DFT results

bare W(110), reaction HfCp(NMe2)3 → C11H22HfN3* + H* (by C-H scission; HfCp(NMe2)3 = (cyclopentadienyl)tris(dimethylamido)hafnium) at a full inhibitor layer of butyl(dimethylamino)dimethylsilane (bound by SiMe2(nBu)(NMe2) → SiC8H20N* + ½ H2; 2.0 per nm²), 1.48 nm² cell
functional: rev-vdW-DF2//r²SCAN+rVV10
remark: not checked against measurements
E<sub>TS</sub> − E(separated reactants): 0.86 eV
reaction barrier from the adsorbed state: 1.70 eV
E<sub>TS</sub>(inhibited) − E<sub>TS</sub>(uninhibited), each at its best site: 3.53 eV

a-SiBCN containing 8 at.% H (Si<sub>28</sub>B<sub>24</sub>N<sub>54</sub>C<sub>8</sub>H<sub>10</sub> cell), reaction Si-N + H2O → Si-OH + H-N of one molecule with one Si-N bond, at one representative 1.74 Å Si–N bond, attacked Si coordinated by 4 N, leaving N by 1 B and 2 Si at 116° and 121° to that bond
functional: r²SCAN on r²SCAN+rVV10 geometries
remark: barely checked against measurements; the glass is a bond-switching model; other bonds change too; this glass's gap and easiest reactions may be those of defects; probably about 0.2 eV too low, to judge by coupled cluster on molecules; the attacked bond doesn't fully break
energy of the transition state with respect to the separated reactants (free molecule and glass): 1.52 eV
reaction barrier measured from the molecule's most stable state beside the bond: 1.16 eV

bare TiN(100) surface, reaction MoO2Cl2 → MoO2Cl* + Cl* at a full inhibitor layer of ethanethiol (bound by EtSH → C2H5S* + ½ H2; 5.0 per nm²), less one molecule per cell,, 1.78 nm² surface unit cell
functional: optB88-vdW//r²SCAN+rVV10
remark: not checked against measurements; from a constrained structure, not a true saddle; the inhibitors move aside, over an unknown barrier
E<sub>TS</sub> − E(separated reactants): -2.00 eV
E<sub>TS</sub>(inhibited) − E<sub>TS</sub>(uninhibited), each at its best site: 1.48 eV

a-SiO<sub>2</sub> (4.1 OH/nm²), reaction [C4H12NSi]* + Mo(CO)6 → [C4H12NSi]Mo(CO)5* + CO at a full inhibitor layer of bis(dimethylamino)dimethylsilane (bound by SiMe2(NMe2)2 + H* → SiC4H12N* + C2H7N; 2.1 per nm²), 1.45 nm² surface unit cell
functional: r²SCAN+rVV10
remark: not checked against measurements; one patch of a glass that a learned potential made; the slab has a lower form
E<sub>TS</sub> − E(separated reactants): 1.02 eV
reaction barrier from the adsorbed state: 1.57 eV
energy change of reaction from isolated reactants to adsorbed products: 0.30 eV
ΔE<sub>r</sub> for non-interacting reactants going to non-interacting products: 0.32 eV

a-HfO<sub>2</sub> (6.7 OH/nm²), reaction O-H* + HfCp2Me2 → O-Hf(C5H5)Me2* + CpH (HfCp2Me2 = bis(cyclopentadienyl)dimethylhafnium) at a full inhibitor layer of bis(dimethylamino)dimethylsilane (bound by SiMe2(NMe2)2 + H* → SiC4H12N* + C2H7N; 1.7 per nm²), 1.19 nm² surface unit cell
functional: r²SCAN+rVV10
remark: not checked against measurements; from a constrained structure, not a true saddle; includes a rearrangement of the surface; one patch of a glass that a learned potential made; the true top may be higher
E<sub>TS</sub> − E(separated reactants): 1.84 eV
reaction barrier from the adsorbed state: 2.46 eV
E<sub>TS</sub>(inhibited) − E<sub>TS</sub>(uninhibited), each at its best site: 1.87 eV

clean Cu(111) surface, reaction Hf(OtBu)4 → Hf(OtBu)3* + OtBu* (Hf(OtBu)4 = tetrakis(tert-butoxo)hafnium) at a full inhibitor layer of 3-hexyne (bound by hexyne → C6H9* + ½ H2; 2.7 per nm²), 1.48 nm² surface unit cell
functional: r²SCAN+rVV10
remark: not checked against measurements; a higher saddle may lie on the way; an unconfirmed saddle
E<sub>TS</sub> − E(separated reactants): 2.79 eV
reaction barrier from the adsorbed state: 3.84 eV
E<sub>TS</sub>(inhibited) − E<sub>TS</sub>(uninhibited), each at its best site: 3.82 eV

clean Ru(0001) surface, reaction Ru(tmm)(CO)3 → C7H5O3Ru* + H* (by C-H scission; Ru(tmm)(CO)3 = tricarbonyl(trimethylenemethane)ruthenium) at a full inhibitor layer of C6H6 (bound by C6H6 → C6H6*; 2.5 per nm²), 1.57 nm² surface unit cell
functional: optB88-vdW//r²SCAN+rVV10
remark: not checked against measurements; an inhibitor lifts off the surface, over an unknown barrier; includes a rearrangement of the surface; the inhibitors move aside, over an unknown barrier; the top may be a constrained point on the way into the layer
E<sub>TS</sub> − E(separated reactants): 0.25 eV
E<sub>TS</sub>(inhibited) − E<sub>TS</sub>(uninhibited), each at its best site: 2.97 eV

amorphous Al2O3 with 7.2 OH per nm², reaction O-H* + MoO2Cl2 → O-MoO2Cl* + HCl at a full inhibitor layer of butyl(dimethylamino)dimethylsilane (bound by SiMe2(nBu)(NMe2) + H* → SiC6H15* + C2H7N; 2.7 per nm²), less one molecule per cell,, 1.11 nm² cell
functional: ωB97M-V//r²SCAN+rVV10
remark: not checked against measurements; one patch of a glass that a learned potential made; the reference layer relaxed to a lower form; the slab has a lower form
E<sub>TS</sub> − E(separated reactants): -0.16 eV
reaction barrier from the adsorbed state: 0.91 eV
energy change of reaction from isolated reactants to adsorbed products: -0.67 eV
ΔE<sub>r</sub> for non-interacting reactants going to non-interacting products: -0.42 eV

hydrogenated amorphous silicon carbonitride (SiCN:H) with 39% H (modelled as Si36N22C28H54), reaction Si-N + HF → Si-F + H-N of one molecule with one Si-N bond, lowest found in a search over such bonds
functional: r²SCAN+rVV10
remark: barely checked against measurements; the glass is a bond-switching model; probably about 0.2 eV too low, to judge by coupled cluster on molecules; the molecule may have easier ways to react
energy of the transition state with respect to the separated reactants (free molecule and glass): -0.36 eV

amorphous Si<sub>3</sub>N<sub>4</sub> with 4.3×10¹⁴ cm⁻² NH<sub>2</sub> and 4.3×10¹⁴ cm⁻² NH, reaction [CH3O3S]* + HfCp(NMe2)3 → NMe2* + [CH3O3S]Hf(C5H5)(NMe2)2 (HfCp(NMe2)3 = (cyclopentadienyl)tris(dimethylamido)hafnium) at a full inhibitor layer of methanesulfonic acid (bound by MeSO3H + NH2* → CH3SO3* + NH3; 3.4 per nm²), 1.16 nm² surface unit cell
functional: ωB97M-V//r²SCAN+rVV10
remark: not checked against measurements; from a constrained structure, not a true saddle; its edge-sharing tetrahedra may be unusually reactive; one patch of a glass that a learned potential made; the slab has a lower form
E<sub>TS</sub> − E(separated reactants): 3.07 eV
reaction barrier from the adsorbed state: 3.99 eV

clean Mo(110) surface, reaction [C5H7O2]* + Hf(NMe2)4 → NMe2* + [C5H7O2]Hf(NMe2)3* (Hf(NMe2)4 = tetrakis(dimethylamido)hafnium) at a full inhibitor layer of acetylacetone (enol) (bound by Hacac → C5H7O2* + ½ H2; 3.3 per nm²), less one molecule per cell,, 1.54 nm² surface unit cell
functional: r²SCAN+rVV10
remark: not checked against measurements; the reference layer relaxed to a lower form
E<sub>TS</sub> − E(separated reactants): 0.19 eV
reaction barrier from the adsorbed state: 1.02 eV
energy change of reaction from isolated reactants to adsorbed products: -0.23 eV

fluorine-doped silicate glass (SiOF) with 7 at% F (Si<sub>36</sub>F<sub>8</sub>O<sub>68</sub> supercell), reaction Si-F + NH3 → Si-NH2 + HF of one molecule with one Si-F bond, evaluated at one typical 1.58 Å bond, with the attacked Si centre forming one Si–F bond (1.58 Å) and three Si–O bonds (1.60, 1.61, 1.61 Å), and the displaced F linked to 1 Si
functional: rev-vdW-DF2 on r²SCAN+rVV10 geometries
remark: barely checked against measurements; the glass is a bond-switching model; probably about 0.2 eV too low, to judge by coupled cluster on molecules
energy of the transition state with respect to the separated reactants (free molecule and glass): 0.78 eV
reaction barrier measured from the molecule's most stable state beside the bond: 1.10 eV